Simulation summary

MACE-MPA-0 (machine-learned potential) run on Na2CoGaO4 (P-3m1, trigonal), at 15 GPa finished: volume = 9 Å³ per atom
HSE06 hybrid DFT run on BaSrHf2O6 (P4/mmm, tetragonal) finished: calculated band gap = 5.2 eV
DFT (PBEsol) run on Zr3Mo4CrN8 (P3m1, trigonal) (remark: doubtful) finished: volume = 10 Å³ per atom
DFT (PBEsol) run on GaAlNP (Pmm2, orthorhombic) finished: lattice constant a = 3.488 Å, lattice constant b = 3.530 Å, lattice constant c = 4.895 Å, density = 3.903 g/cm³, mean distance to the nearest neighbour = 2.063 Å, shortest distance from Ga to its first shell of neighbours = 2.062 Å